Formula, System, Theory, Remark, "Binding energy (positive if bound) relative to 2 separate atoms of interstitial F 5.8 Å into the amorphous In2O3, Fermi level at the VBM of amorphous In2O3 [eV]", "Dissociation energy into 2 separate interstitial F atoms 5.8 Å into amorphous In2O3 (positive if bound), Fermi level at midgap in amorphous In2O3 [eV]", "Energy gained by binding 2 separate interstitial F atoms from 5.8 Å into a-In2O3 (positive if bound), E_F at the bottom of the a-In2O3 conduction band [eV]"
"near-interfacial V_O defect containing 2 added F atoms, a-HfO2 on a-In2O3", 6.5 Å into the amorphous In2O3 from interface 1, HSE06, one site in one model; a lower structure may be missing; not checked against measurements, -2.19, 0.87, 2.10